First-principles data

| Compound | Space group | Case | Method | Remark | Result |
|---|---|---|---|---|---|
| Pt7Cu | Fm-3m | Li substituting for Cu, 1 in 4 | HSE | - | substitutional energy -1.39 eV |
| monoclinic Ga₂SeS | Cm | 2D sheet, 2 layers thick | r2SCAN+D3(BJ) | - | average nearest-neighbor distance ⟨d_NN⟩ 2.370 Å; thickness t measured between outermost atomic centres 12.76 Å; average layer-to-layer distance 7.937 Å |
| Fe2Ir3Zn | P4/mmm | (101) surface, 7.8 Å film | GGA-PBEsol | - | density of states within about 0.2 eV of the Fermi energy 1.089 states/eV per atom; spin polarisation in the vicinity of the Fermi level -7.46 %; maximum local spin moment 2.839 Bohr magnetons |
| hexagonal NbBC | P6̄m2 | - | HSE | doubtful: the cell and its end members may not have kept one structure | excess enthalpy over a mechanical mixture of P63/mmc NbB₂ and P63/mmc NbC₂ -264.5 meV atom⁻¹ |
| Sr₅MgIn₄ | - | (110)-oriented film, ~9 Å thick | GGA-PBEsol | - | density of states within about 0.2 eV of the Fermi energy 0.894 states/eV per atom |
| orthorhombic RbHg₂F₅ | Immm | point defect Cu_Hg, 1 out of 10 | r²SCAN | - | a 3.600 Å; lattice parameter b 5.884 Å; c-axis lattice parameter 11.94 Å; average distance from the dopant site to its 7 nearest neighbors 2.241 Å; ΔV/V (per-atom volumes) -1.262 % |
| tetragonal CrCuAl₂ | P4/mmm | neutral point defect Al_Cr, 32-atom simulation cell | MS-B86bl | - | density of states within about 0.4 eV of the Fermi energy 0.467 states/eV per atom; spin polarisation in the vicinity of the Fermi level 0.67 %; net μ_spin per cell 15.56 Bohr magnetons; maximum local spin moment 2.611 Bohr magnetons |
| tetragonal Sc₂ZrPd | P4/mmm | neutral point defect Pd_Zr, 32-atom simulation cell | HSE | - | density of states within about 0.4 eV of the Fermi energy 0.784 states/eV per atom |